First-principles data

When interstitial H near the interface of SiO2 on 4H-SiC(11-20) (1.5 Å into the 4H-SiC from interface 1, bonded to 1 C + 1 Si at charge +1, bonded to 2 Si at charge -1, Fermi level at the VBM of 4H-SiC, against H2 molecules) is calculated with HSE (remark: one site in one model; not checked against measurements), the formation energy for a defect charge of +1 is 0.11 eV, the formation energy for a defect charge of 0 is 2.22 eV and the formation energy for a defect charge of -1 is 4.03 eV.
When the Ca–C complex (Ca_Hf–C_O) in m-HfO2 (charge 0, spin 1, on the O site with 3 Hf at a mean 2.08 Å, about C1 symmetry, nucleus: O with 4 Hf at 2.10 to 2.28 Å, 2.57 Å from the atom with the most spin) is calculated with DD-PBE0 on HSE06 geometries, the ¹⁷O A_iso is -13.2 MHz, the ¹⁷O anisotropic hfi parameter (A∥ − a)/2 is -3.11 MHz, the CQ(¹⁷O) is -1.09 MHz and the Voronoi spin population of the atom is 0.045 electrons.
When the elementary step *NO → *N + *O on Rh(100) is calculated with optB88-vdW//rev-vdW-DF2 (remark: not checked against measurements), the surface reaction energy ΔE, each adsorbate in its own cell is -0.95 eV.
We ran RPBE on rescaled r2SCAN geometries on O_i diffusion in ZrC in Fm-3m, cubic (resting state: O_C + kicked-out C) (remark: not checked against measurements; reaching this path from the most stable site may cost more) and found that its migration energy for three-dimensional diffusion excluding zero-point energy is 2.19 eV and its 3D diffusion barrier with r2SCAN zero-point correction is 2.22 eV.
When the band of the Si-O stretch of O bonded to C and Si (mixed with the symmetric Si-O stretch of O bonded to two Si; O-C stretch of CH3 bonded to O; 2 modes per cell) at the reacting site after the step O-H* + Si(nPr)(OMe)3 → O-Si(OMe)3* + C3H8 on amorphous SiO2 with 4.1 OH per nm² (1.5 nm² cell) is calculated with rev-vdW-DF2 (remark: one small patch, and a learned potential made the glass; the product may have lower forms), the mean internuclear distance r of the bonds taking part in the stretch is 1.642 angstrom.
We ran r²SCAN on an In atom (bonded to 5 O; 3.71 Å from the defect) at two interstitial H from a split H2 (charge 0; as one H on metal and a hydroxyl; the metals nearest to either H are Zn at 1.6 Å, Ga at 2.5 Å, Zn at 2.5 Å, Ga at 3.2 Å and In at 3.7 Å) in a-InGaZnO4 at a low density of 4.75 g/cm³ (remark: such values missed their lab check, which had only other elements; a learned potential made the glass) and found that its ¹¹⁵In quadrupole coupling C_Q (eQV_zz/h) is 209 MHz and its electric-field-gradient (EFG) asymmetry η is 0.59.
When a Pb atom occupying a Cd lattice site in zinc-blende CdTe is calculated with HSE (remark: a further charge may be stable; a charge may not be stable), the maximum stable charge state, q_max is 2 e.
We ran DD-PBE0 on HSE06 geometries on the Li–B complex (Li_Mg–B_Mg) in periclase (MgO) (charge +1, spin 1/2, about Cs symmetry, nucleus: B with 3 O at 1.39 to 1.42 Å, 2 Mg at 2.41 Å and 1 Li at 2.44 Å, part of the defect, 2.79 Å from the atom with the most spin) (remark: HSE06, which gave the structure, may spread the hole too far) and found that its isotropic component of the boron-11 hyperfine interaction is -0.16 MHz, its axial part b of the boron-11 hyperfine tensor (where A∥ = a + 2b) is 0.99 MHz, its CQ(¹¹B) is 3.56 MHz and its Voronoi spin population of the atom is -0.002 electrons.
When the Fe–B complex (Fe_Ga–B_Ga) in wurtzite GaN in P6_3mc, hexagonal (charge 0, spin 5/2, about C1 symmetry, nucleus: Ga with 4 N at 1.95 to 1.96 Å, 3.22 Å from the atom with the most spin) is calculated with r2SCAN on HSE06 geometries (remark: the isotropic part lacks core polarization; in a test radical the isotropic part was over 25% off the all-electron value), the gallium-69 contact hyperfine constant is 7.47 MHz and the ⁶⁹Ga anisotropic hyperfine parameter b (A∥ = a + 2b) is 0.99 MHz.
We ran rev-vdW-DF2 on MoO2Cl2 on Mo(321) with 12.6 preadsorbed NH per nm² (supercell area of 1.11 nm²) (remark: a bond is so stretched that an adsorbate may be little more than its pieces; it may split as it lands) and found that its shortest Mo-Mo bond length at the adsorbate/surface interface is 2.67 angstrom, its nearest-neighbour Cl_ads–Mo_surf distance is 2.46 angstrom, its Mo–Cl bond distance in the adsorbate is 2.43 angstrom and its maximum Mo–O bond distance in the adsorbate is 1.76 angstrom.
When the vapor-phase protolysis SnCl2 + (CH3)3CNH2 -> Sn((CH3)3CNH)Cl + HCl is calculated with r2SCAN-D4//ωB97X-D3(BJ), the ΔH of reaction at 298 K is 72.2 kJ/mol.
When AgLaP2S6 monolayer, CuInP2S6 structure type (uniform polarization reversal at fixed lattice, starting with the dipole pointing down, s is the path length over all atoms) is calculated with r2SCAN+rVV10 (remark: not checked against measurements), the height of the mobile cation above the mid-plane of the layer at s = 0.27 Å is 0.68 angstrom, the height of the mobile cation above the mid-plane of the layer at s = 0.54 Å is 0.50 angstrom, the height of the mobile cation above the mid-plane of the layer at s = 0.8 Å is 0.33 angstrom, the height of the mobile cation above the mid-plane of the layer at s = 1.05 Å is 0.17 angstrom and the height of the mobile cation above the mid-plane of the layer at s = 1.34 Å is 0.00 angstrom.